the third transition state in the aqueous oxidation of the Ga-P bond of Ga(OH)2(H2O)-PH2 (a cluster model of GaP) by H2O2 with H3O⁺, 3 further explicit waters, etchant at 1 mol/L, its parts already together, multistep oxidation; at this point: P-O forms, Ga-P breaks, O-O breaks and H transfer by ωB97M-V/SMD//B3LYP-D4 (remark: probably too high, as this functional overestimates saddles with a long O-O bond) → Ga-P Wiberg bond order (bond to the leaving group) 0.23, intrinsic atomic orbital partial charge on the central gallium atom 1.34 e, leaving-phosphorus IAO charge 0.40 e
the second transition state in the aqueous cleavage of the Ga-P bond of Ga(OH)2(H2O)-PH2 (a cluster model of GaP) by H3PO4, 4 further explicit waters, etchant at 1 mol/L, a path on which the metal first binds the new group; at this point: H transfer by ωB97M-V/SMD//B3LYP-D4 → Ga-P Wiberg bond order (bond to the leaving group) 0.77, intrinsic atomic orbital partial charge on the central gallium atom 1.12 e, leaving-phosphorus IAO charge 0.02 e